First-principles data

compound	space group	functional	result
ScTiIr	Pnma	DFT (PBE)	net magnetization 0.00 μB/atom
Cu2 Sc1 Si2	I4/mmm	DFT (r2SCAN)	maximum zone-center phonon frequency without the nonanalytic correction 517 cm-1; min. optical phonon freq. 142 cm-1; in-phase vibration frequency of Sc and its periodic replicas 172 cm-1
BaIn2PbBi	I-4m2	DFT (r2SCAN)	average volume per atom 33.8 A^3/atom
C3 Ga1 Ti4	R-3m	DFT (r2SCAN)	average volume per atom 11.9 A^3/atom